DFT results

SrCaAsCl (Pmmm) / AM05 (remark: doubtful: so small a gap may close between the k-points) / computed Eg: 0.06 eV
AlB2N3 (R32), at 1 GPa / hybrid DFT (HSE06) / computed Eg: 3.36 eV
TiTa5Ru6 (P2/m) / SCAN / computed Eg: 0.00 eV
rocksalt CsBr, under biaxial strain of -4.5% in the (001) plane, other dimensions fixed / GW (G0W0 from LDA) / computed Eg: 6.66 eV [expt.: unstrained CsBr (CsCl type, Pm-3m): band gap 7.3 eV (mostly low-temperature values)]
Li2TaSbO6 (R3), (11-20) biaxial strain, ε = +1.2% / DFT-PBEsol / computed Eg: 2.98 eV
AuCu3O2 (R-3m), at p = 2.5 GPa / DFT-PBEsol / computed Eg: 0.54 eV
PbSi4C4Sn (R3m) / DFT (LDA) / computed Eg: 0.00 eV
TiO2 (P42/nmc), at the lattice parameters of HfO2 / hybrid DFT (HSE06) / computed Eg: 3.23 eV [expt.: unstrained TiO2 (phase not stated): band gap 3.0 eV (bulk)]
H4MgCdO4, 2D sheet, strained +1% along both in-plane axes / DFT (r2SCAN) / computed Eg: 3.24 eV
RbAsF6 (R-3), at p = 3 GPa / HSE06@PBE / computed Eg: 7.47 eV
SnSi2Ge3 (C222), (001) biaxial strain, ε = +2% / optB88-vdW / computed Eg: 0.16 eV
Hg6Sb3As (R-3m), at the lattice parameters of Cd6Sb3As / HSEsol / computed Eg: 0.00 eV